1. Cd4Pt4Si3Ge (Pm, no. 6): DFT (PBEsol) average volume per atom 16.8 Å³ per atom
2. KRhTe2 (R3m, no. 160): DFT (PBEsol) bulk elastic modulus 45 GPa
3. ThPdPb (F-43m, no. 216), substitutional iridium on the palladium site (IrPd), 1 in 8: r2SCAN+rVV10 calculated max. energy gap near EF 0.369 eV, calculated gap between the highest occupied and lowest unoccupied levels 0.000 eV
4. Ca3Zn2Ga (P-3m1, no. 164): r2SCAN meta-GGA formation energy per atom -0.32 eV per atom
5. Sc2ZrNiAu2Al3 (010) surface (Amm2, no. 38), 18.7 Å film: r2SCAN+rVV10 average DOS within approximately ±0.2 eV of the Fermi level 0.571 states/eV per atom
6. TeOSe (P21/m, no. 11), neutral vacant oxygen site (VO), 24-atom cell, from the pure elements: rVV10 (remark: doubtful: the cell's symmetry or starting geometry may have kept it from a lower structure) E_f 2.09 eV
7. Ag3CuIn8 (P422, no. 89), neutral vacant silver site (VAg) (site 3 of 3), 24-atom cell: N12 average DOS within approximately ±0.4 eV of the Fermi level 0.412 states/eV per atom
8. YFePdSi2 (100) surface (I-4m2, no. 119), 5.9 Å film: DFT (PBEsol) (remark: doubtful) average nearest-neighbor distance ⟨dNN⟩ 2.454 angstrom, z_max − z_min of the slab's atomic positions 4.287 angstrom, shortest interatomic contact 2.295 angstrom